Calculated properties

Task: estimate the rev-vdW-DF2 result for the reaction TiCpCl3* → Ti(cyclo[CCHCHCHCH])Cl3* + H* on Al-terminated γ-TiAl(110) precovered with 7.3 Cl per nm² (slab area 1.37 × 10⁻¹⁴ cm² per cell) (remark: this method missed its lab check on clean surfaces' barriers; the surface itself rearranges; counts from the reactant's rearranged layer; the top may be too high, as its layer is in a higher form than the reactant's; the search may have missed a lower arrangement of the layer; may include a further rebuilding of the surface; the layer is metastable).
Answer: ΔE_TS relative to the clean surface (gas-phase reference for both) 0.10 eV

Task: estimate the PBEsol on r²SCAN geometries result for a substitutional Re impurity at the Al site in AlOs (Pm-3m) (remark: not checked against measurements).
Answer: Re impurity formation energy, referenced to bulk Re and bulk Al 0.97 eV

Task: estimate the r²SCAN+rVV10 result for the reaction La-O + H2S → La-SH + H-O of one molecule with one La-O bond in a-La2Si2O7 (at a typical 2.43 Å La–O bond (attacked La with CN = 6 to O, leaving O bound to 1 Si + 2 La, angles 116° and 136° to the bond), at the saddle point) (remark: a learned potential made the glass; other bonds change too; the attacked bond doesn't fully break; a higher saddle may lie on the way).
Answer: La–O distance (attacked atom to leaving atom) 2.94 Å, La···S separation of the attacked centre and the guest molecule's S 3.10 Å, d(S_molecule–H_transferred) 1.79 Å and O···H distance (leaving atom to transferred atom) 1.06 Å

Q: What does r²SCAN ΔSCF on HSE06 geometries give for an O atom (bonded to 2 Si at 1.60 to 1.64 Å with an angle of 143°; 5.0 Å from the defect's centre; 1.1 Å into the amorphous SiO2 from the Si0.75Ge0.25/SiO2 interface at the channel's upper face) at a Si vacancy with added 3 H (charge -1; 3.2 Å into the Si0.75Ge0.25 from the Si0.75Ge0.25/SiO2 interface at the channel's upper face) in a stack of HfO2/SiO2 on strained Si0.75Ge0.25(001) lattice-matched in plane to Si (remark: atoms' shifts narrowly missed their lab check; one small model of the interface; the alloy is an ordered stand-in)?
A: The ΔE_B(O 1s) relative to the average inside the defect-free amorphous SiO2 on the upper channel surface is -0.76 eV.

Task: estimate the r²SCAN result for an excess V atom in non-crystalline NbN (initial guess: largest voids, structure relaxed, mean across sites) (remark: a learned potential made the glass).
Answer: Bader partial charge of vanadium at rest, not at the saddle point 1.16 e, Bader atomic volume of V in the relaxed resting position 9.6 Å³, magnetic moment of V at rest (not at a saddle point) 0.4 Bohr magnetons and relaxed NN distance around V 2.00 Å

Q: What does transition-state theory on r²SCAN+rVV10 give for the reaction Si-H + H2S → Si-SH + H2 of one molecule with one Si-H bond in silicon (amorphous, hydrogenated, 10 at.% H, cell formula H12Si108) (d(Si–H) = 1.49 Å, site selected for a low-lying TS, Si attacked (1 H + 3 Si), H leaving (bonded to 1 Si)) (remark: not checked against measurements; a learned potential made the glass; other bonds change too; may be several orders of magnitude too high; no tunnelling or back reaction)?
A: The log10 of the rate constant in s⁻¹ from the pre-reaction complex at 25 °C is -15.6.

Q: What does ωB97M-V/SMD//B3LYP-D4 give for the transition state in the aqueous oxidation of the Ge-Ge bond of Ge(GeH3)3-GeH3 (a cluster model of germanium) by H2O2 with HF (3 further explicit waters, etchant at 1 mol/L, its parts already together, one-step oxidation; at this point: 2 Ge-O bonds form, Ge-Ge breaks, O-O breaks and H transfer) (remark: probably too high, as this functional overestimates saddles with a long O-O bond)?
A: The Wiberg bond order (WBO) of the germanium–germanium bond to the leaving group is 0.72, the net atomic charge of the germanium centre from intrinsic atomic orbitals is -0.05 e, the IAO charge on the leaving Ge is 0.41 e and the forming-bond Ge–O Wiberg index is 0.19.

Task: estimate the r²SCAN result for an O atom (bonded to 3 In; 2.61 Å from the defect) at an O vacancy with one H 2.5 Å away (charge -1; as H on metal; the missing O was bonded to 4 In; the metals nearest to the vacant site are In at 1.9 Å, In at 2.0 Å, In at 2.0 Å, In at 2.4 Å and In at 3.7 Å) in amorphous 4:1:1 indium-gallium-zinc oxide (remark: not checked against measurements; a learned potential made the glass; the structure isn't a minimum in HSE06; it may ionize in a larger cell; metals trap two of the electrons, and in HSE06 such forms are almost never as stable as charge +1; includes a lasting rearrangement of the glass; without the cell's charged background, about 0.2 eV higher per unit of positive charge; with the core hole its sign may differ).
Answer: ΔE_B(O 1s, initial state) with respect to the pristine-film O average -0.24 eV and ΔE_B(O 1s, initial state) with respect to the same site in the defect-free cell -0.30 eV

Q: What does HSE06 give for a substitutional Ni impurity at the Al site in luzonite-type Ga0.75Al0.25As (chemically ordered alloy) (remark: less sure for a partly filled d or f shell; a charge may not be stable; this method missed its lab check)?
A: The transition level ε(−1/−2) measured from the VBM is 1.42 eV and the transition level ε(−1/−2) measured down from the CBM is 0.25 eV.

Q: What does r²SCAN give for a Ga atom (bonded to 4 O; 3.21 Å from the defect) at an O vacancy with one H 4.1 Å away (charge +1; as H on metal; the missing O was bonded to 3 Ga; the metals nearest to the vacant site are Ga at 2.2 Å, Ga at 2.6 Å, Ga at 2.9 Å, Ga at 3.1 Å and Ga at 3.1 Å) in a-InGaO (In:Ga = 1:5) (remark: such values missed their lab check; a learned potential made the glass)?
A: The quadrupole interaction constant C_Q of the ⁷¹Ga nucleus is 15.3 MHz and the EFG asymmetry parameter η is 0.62.

Q: What does r²SCAN+rVV10 give for the reaction Sn-O-H* + SiH3(NiPr2) → Sn-O-SiH3* + HNiPr2 (next cycle's ligand exchange; following O-H* + SnCl4 → O-SnCl3* + HCl and then O-SnCl3* + H2O → O-SnCl2(OH)* + HCl and then O-SnCl2(OH)* + H2O → O-SnCl(OH)2* + HCl and then O-SnCl(OH)2* + H2O → O-Sn(OH)3* + HCl; the grafted Sn is bonded to one O and one OH of the surface) on hydroxylated α-cristobalite SiO2(101) (single silanols, 4.9 OH/nm²) (simulation box cross-sectional area: 1.63 nm2) (remark: not checked against measurements; the starting surface has a lower form)?
A: The E(pre-reaction complex) − E(surface) − E(gas-phase reactant) is -0.82 eV and the reaction energy at the best site found, after byproduct desorption and relative to the separated reactants is -0.73 eV.

Task: estimate the PBEsol result for Ar at the Σ19 (116)[1-10] symmetric tilt grain boundary in bcc Mo (one solute atom per 0.61 nm²) (remark: the same calculation in r2SCAN missed its lab check).
Answer: E_seg at the most favorable segregation site, relative to a substitutional site in bulk Mo (negative if bound) -2.44 eV

Task: estimate the RPBE result for Cl diffusing interstitially in elemental iron (Im-3m) (ferromagnetically ordered) (remark: not checked against measurements; the small cell strains the interstitial, raising its energy; the small cell strains the saddle, raising its energy).
Answer: migration barrier for 3D diffusion without ZPE correction 0.19 eV and zero-point-corrected energy barrier to three-dimensional migration 0.17 eV

Q: What does DD-PBE0 on HSE06 geometries give for a substitutional Nb impurity at the Al site in α-aluminum(III) oxide (charge -1, spin 3/2, about C3 symmetry, nucleus: Nb with 6 O at 2.11 to 2.16 Å, part of the defect and with the most spin) (remark: not checked against measurements)?
A: The ⁹³Nb quadrupolar coupling constant (C_Q) is -15.5 MHz.

Q: What does r²SCAN+rVV10 give for the reaction Sr-O + NH3 → Sr-NH2 + H-O of one molecule with one Sr-O bond in amorphous SrTiO3 (at one 2.61 Å bond picked for a low product, with the attacked Sr bonded to 8 O, and the leaving O to 1 Ti and 3 Sr at angles of 87°, 104° and 159° to the bond, with the molecule beside it, before it reacts) (remark: a learned potential made the glass; other bonds change too)?
A: The Bader atomic charge Q of the attacked strontium centre is 1.61 e, the Bader charge q(O) of the leaving atom is -1.29 e, the q_Bader(N of the molecule) is -1.35 e and the q_Bader(transferred H) is 0.45 e.

Task: estimate the r²SCAN+rVV10 result for the reaction C2H4(g) → C2H4* (addition to dangling bonds; one C atom bonds to the bare site) at a bare Si atom on 3C-SiC(001)-2×1 with H on all other surface sites (neighbouring Si capped by H, 1.52 nm² simulation cell) (remark: not checked against measurements).
Answer: adsorption energy before reaction, E(adsorbed) − E(separated) -0.21 eV and reaction energy ΔE, separated reactants → product -0.88 eV

Task: estimate the G0W0@ωB97X-D3(BJ)//ωB97X-D3(BJ) result for gaseous CrO2(OH)2 (name: dihydroxodioxochromium) (remark: not checked against measurements).
Answer: ionization energy of occupied level 1, counted from the highest, degenerate levels grouped 12.0 eV, ionization energy of occupied level 2, counted from the highest, degenerate levels grouped 13.0 eV, ionization energy of occupied level 3, counted from the highest, degenerate levels grouped 13.2 eV, ionization energy of occupied level 4, counted from the highest, degenerate levels grouped 14.4 eV, ionization energy of occupied level 5, counted from the highest, degenerate levels grouped 14.8 eV and ionization energy of occupied level 6, counted from the highest, degenerate levels grouped 15.3 eV

Task: estimate the optB88-vdW//rev-vdW-DF2 result for Hf(cyclo[CCHCHCHCH])Cl adsorbed on Hf/N-terminated HfN(100) (remark: the same calculation in rev-vdW-DF2 missed its lab check).
Answer: E_f (vs. Hf(s), CH4(g), HCl(g), H2(g)) 1.81 eV

Task: estimate the DD-r²SCAN result for a substitutional S impurity at the O site complexed with a substitutional Sr impurity at the Hf site in monoclinic hafnium(IV) oxide (P2_1/c) (minimum-energy configuration at every charge state) (remark: not checked against measurements).
Answer: lowest eigenvalue of the elastic dipole tensor in charge state 0 (positive for lattice expansion) 10.8 eV, median of the three elastic dipole tensor eigenvalues for the defect with charge 0 (positive when the crystal tends to expand) 24.3 eV and highest principal component of the elastic dipole tensor, P_max (charge state 0, positive for expansion of the host) 31.9 eV

Q: What does RPBE//rev-vdW-DF2 give for the reaction Ti(CH3C(CH3)O)* → Ti* + CH3C(CH3)O* on Si/Ti-terminated C54-TiSi2(131) (axes a < b < c) (remark: this method puts whole depositions too far uphill)?
A: The ΔE_r (each adsorbed species calculated separately) is 0.94 eV.

Task: estimate the HISS result for a regular Si-Si bond with added 2 F near the interface of SiO2 on Si0.75Ge0.25(001) strained to Si (1.6 Å into the Si0.75Ge0.25 from interface 1) (remark: one site in one model; its depth differs with its charge; not checked against measurements).
Answer: −ΔE for the capture of 2 free F atoms, with q = 0 before and after capture 9.47 eV, E_bind (positive = bound) referenced to 2 F atoms in vacuum, E_F = E_V of Si0.75Ge0.25 9.47 eV, E_bind (positive = bound) referenced to 2 F atoms in vacuum, E_F = (E_VBM + E_CBM)/2 of Si0.75Ge0.25 9.47 eV and energy released on binding 2 free F atoms, E_F = E_CBM of Si0.75Ge0.25 9.47 eV

Q: What does PBE0-D3(BJ) on a saddle from the learned potential OrbMol-v2 give for the bimolecular gas-phase abstraction step F + SiHCl3 → SiCl3 + HF (remark: not checked against measurements; DFT didn't confirm this saddle)?
A: The electronic energy of the doublet transition state relative to the separated reactants is -3.8 kJ mol⁻¹.

Q: What does r²SCAN ΔSCF give for a Ga atom (neighbours O at 1.93, 1.98, 2.00, 2.08 and 2.18 Å; H at 1.63 Å; nearest metal In at 3.12 Å; 1.63 Å from the defect) at interstitial H (charge -1; as H on metal; nearest metals Ga at 1.6 Å, Ga at 1.6 Å, Ga at 2.5 Å, Ga at 3.1 Å and Ga at 3.3 Å) in amorphous 1:4:1 indium-gallium-zinc oxide (remark: not checked against measurements; a learned potential made the glass; usually not the lowest form at this charge; includes a lasting rearrangement of the glass; without the cell's charged background, about 0.2 eV higher per unit of positive charge)?
A: The ΔBE(Ga 2p) relative to the Ga mean in the defect-free film is -0.18 eV.

Q: What does HSE06 ΔSCF on r²SCAN+rVV10 geometries give for an F atom (in F6Mo; bonded to Mo, and to Ga of the surface; one of 2 alike) of reacted MoF6 (turned into F6MoO (with O from the slab, on Ga)) on GaN(0001) with three OH and one H2O per four outermost Ga atoms, one on each (coverage = 0.95/nm2) (remark: not checked against measurements; the slab has an unscreened polarization field; the surface is metastable, as it has a lower form; other products may be lower)?
A: The F 1s binding energy shift relative to F bonded to Mo in gas-phase MoF6 is -3.25 eV.

Task: estimate the transition-state theory on RPBE with r²SCAN+rVV10's prefactor result for a single Co adatom on Au(111) under 1.5% of biaxial compression (remark: not checked against measurements; only a scale, as the barrier is under 3 kT).
Answer: hop frequency per pathway in the easiest direction at 25 °C 1.8e+11 s⁻¹, hop frequency per pathway in the easiest direction at 100 °C 3e+11 s⁻¹, hop frequency per pathway in the easiest direction at 250 °C 5.7e+11 s⁻¹ and hop frequency per pathway in the easiest direction at 400 °C 8e+11 s⁻¹

Q: What does r²SCAN give for oxygen vacancy (V_O) in the vicinity of the Al2O3/GaN(0001) interface (a-Al2O3/GaN(0001) Ga-face, interface 1, 4.8 Å into the a-Al2O3) (remark: one site in one model; one charge is only metastable; includes a wider rearrangement of the stack; the defect moves or rebonds away from this site; a lower structure may be missing; the same calculation in HSE06 missed its lab check)?
A: The E_t − E_v (+2/+1), GaN is 3.54 eV.

Q: What does r²SCAN on r²SCAN+rVV10 geometries give for a surface N atom (bonded to 2 H and Si, and to Fe of the adsorbate; donating an H bond to N; level with the adsorbate-free surface's top heavy atom) beside the adsorbed product of the step Fe(CO)5 → Fe(CO)4* + CO on β-Si3N4(0001) slab terminated by 6.0 NH2 and 6.0 NH per square nanometer of surface (coverage = 0.67/nm2) (remark: the product may have lower forms)?
A: The N Bader charge (ground state) is -1.54 e.

Task: estimate the harmonic transition-state theory on optB88-vdW//rev-vdW-DF2 result for NO* dissociation to N* and O* on the Si/Ti-terminated Ti5Si3(0001) surface (remark: the same calculation in rev-vdW-DF2 missed its lab check on barriers; the program warned about an electronic state).
Answer: decadic logarithm of the forward rate coefficient in s⁻¹ at 200 °C 11.8, decadic logarithm of the forward rate coefficient in s⁻¹ at 300 °C 12.0 and decadic logarithm of the forward rate coefficient in s⁻¹ at 400 °C 12.1

Q: What does ωB97M-V/SMD//B3LYP-D4 give for the transition state in the aqueous oxidation of the Ge-Ge bond of GeH3-GeH3 (a cluster model of germanium) by H2O2 with NH3 (3 further explicit waters, etchant at 1 mol/L, its parts already together, one-step oxidation; at this point: 2 Ge-O bonds form, Ge-Ge breaks and O-O breaks)?
A: The Wiberg bond order (WBO) of the germanium–germanium bond to the leaving group is 0.72, the net atomic charge of the germanium centre from intrinsic atomic orbitals is 0.35 e, the IAO charge on the leaving Ge is 0.37 e and the forming-bond Ge–O Wiberg index is 0.29.

Q: What does r²SCAN give for GaAs (F-43m) with Tl on 3.12% of the Ga sites (6.9×10²⁰ cm⁻³) (periodic array of neutral dopants, at the undoped r2SCAN lattice, no spin-orbit coupling) (remark: not checked against measurements)?
A: The E_V(doped) − E_V(undoped) with the host cores aligned is 0.032 eV, the Bloch character retained by the valence band edge is 98 %, the projection of the VBM state onto Tl is 1.6 %, the dopant-induced CB edge shift (host-core reference) is -0.008 eV, the remaining spectral weight at the bottom of the conduction band is 100 % and the Tl character at the bottom of the conduction band is 1.8 %.

Task: estimate the r²SCAN result for vacancy-mediated migration of Li in rhodium monosilicide (Pnma) (at a Si lattice site with a paired Si vacancy, cell axes ordered b < a < c).
Answer: QTAIM (Bader) net atomic charge of Li at the saddle point 0.83 e, magnetic moment of Li at the transition state 0 Bohr magnetons, saddle-point relaxation volume -2.6 Å³, d_min(Li-Si) at the TS 2.35 Å and d_min(Li-Rh) at the TS 2.38 Å

Q: What does r²SCAN+rVV10 give for the band of the Si-O stretch of O bonded to Ga and Si (mixed with the Ga-O stretch of O bonded to Ga and Si; one mode per cell) at the reacting site before the step O-SiH3* + H2O → O-SiH2(OH)* + H2 (earlier: SiH3(NiPr2) binds at O-H and loses NiPr2 as HNiPr2) on amorphous InGaZnO4 surface carrying 6.9 × 10¹⁴ OH/cm² (computational cell 1.2 nm² in area) (remark: such values missed their lab check in r2SCAN+rVV10; one small patch, and a learned potential made the glass)?
A: The harmonic frequency is 1018 1/cm and the ω_harm (D in place of H) is 1008 1/cm.